First-principles data

At the DFT-r2SCAN level, Zn migration by the vacancy mechanism in RhAl (Pm-3m) (on Al's site, paired with a vacancy of Al) shows a Bader charge of Zn in the lowest-energy configuration of 0.45 e, a magnetic moment of the zinc atom in the minimum-energy configuration of 0 μ_B, a defect relaxation volume in the ground state of -6.4 Å³, a minimum Zn-Rh distance in the ground state of 2.59 angstrom and a minimum Zn-Al distance in the ground state of 2.95 angstrom.

At the DFT-r2SCAN level, one excess Zn atom in cobalt disilicide (Fm$\bar{3}$m, No. 225) (Co-site kick-out, with the displaced Co kept in the cell) shows a Zn Bader charge of -0.34 e, a Zn site moment, m(Zn) of 0 μ_B, an Ω$_{rel}$ of 10.4 Å³, a nearest Zn–Si separation of 2.43 angstrom and a nearest Zn–Co separation of 2.49 angstrom.

According to DFT-r2SCAN, Zn at an Ta site in a-Ta$_4$N (averaged over sites) (remark: a learned potential made the glass) has a net Bader charge of Zn of -0.37 e, an atoms-in-molecules (AIM) volume of Zn of 15.2 Å³, a m_Zn of 0 μ_B and a shortest interatomic distance from Zn of 2.50 angstrom.

According to r²SCAN (VASP), zinc on a boron site at a coherent twin boundary (CTB) on (111) in boron arsenide (F$\bar{4}$3m, No. 216) (twinned by rotation, not reflection, net charge -1) has a Bader charge of Zn at the site nearest the fault plane of 0.4 e, a distance from Zn on the site closest to the fault plane to its nearest As neighbor of 2.267 angstrom, a Zn off-site displacement (site nearest the fault plane) of 0.02 angstrom, a zinc Bader net charge away from the fault (bulk-like site) of 0.4 e, a shortest Zn–As bond length far from the fault of 2.265 angstrom and an off-center displacement of Zn far from the fault of 0.00 angstrom.